Simulation summary

r²SCAN+rVV10 shifted to the HSE06 gap gives K3LaCe2Se6 (C2/m) an index of refraction at 589 nm for light polarized perpendicular to the ab-plane of 2.05, a refractive index na at 589 nm of 2.17 and a RI at 589 nm (along b) of 2.17.
r²SCAN+rVV10 shifted to the HSE06 gap predicts that Np₂OF₈ (Immm) has a refractive index na at 589 nm of 1.52, a RI at 589 nm (along b) of 1.63 and an index of refraction along c at a wavelength of 589 nm of 1.80.
r²SCAN shifted to the HSE06 gap gives Sr6YSc(BO3)6 (R-3) an ordinary refractive index at 589 nm of 1.73 and an index of refraction along c at a wavelength of 589 nm of 1.74.
r²SCAN+rVV10 shifted to the HSE06 gap gives K₃Pr₂TmTe₆ (C2/m) an index of refraction at 589 nm for light polarized perpendicular to the ab-plane of 2.60, a RI at 589 nm (along b) of 2.94 and a refractive index na at 589 nm of 2.95.
r²SCAN+U shifted to the HSE06 gap predicts that CsBaCoF₆ (Imma) has a refractive index na at 589 nm of 1.51, a RI at 589 nm (along b) of 1.55 and an index of refraction along c at a wavelength of 589 nm of 1.56.
r²SCAN shifted to the HSE06 gap gives Rb₃InV₂O₈ (P-3m1) an ordinary refractive index at 589 nm of 1.86 and an index of refraction along c at a wavelength of 589 nm of 1.91.
r²SCAN+rVV10 shifted to the HSE06 gap gives KTmCl₄ (C2/c) a principal refractive index at 589 nm (axis inclined 5° to c) of 1.64, a refractive index at 589 nm nearly normal to the bc plane of 1.65 and a RI at 589 nm (along b) of 1.66.
r²SCAN shifted to the HSE06 gap predicts that SmMoO4F (P21/c) has a principal refractive index at 589 nm (axis inclined 31° to c) of 1.94, a refractive index n at 54° from [100] (λ = 589 nm) of 1.99 and a RI at 589 nm (along b) of 2.00.